DFT results

r-boron nitride was studied in r2SCAN+rVV10, where its ΔH_f equals -1.41 eV per atom. Experiment gives it a formation enthalpy of -247.6 kJ/mol (r-BN (rhombohedral), 298 K, derived from measured w-BN to r-BN transformation enthalpy, transformation enthalpy calorimetry). SrCaMn2Bi2H2 (P4mm) was studied in HSE, where its ΔH_f equals -0.58 eV per atom. Within GGA-PBEsol, orthorhombic BaInO (No. 51) is found to have a ΔH_f of -1.66 eV per atom. Within GGA-PBEsol, hexagonal CaYOs4 (No. 186) is found to have a ΔH_f of -0.08 eV per atom.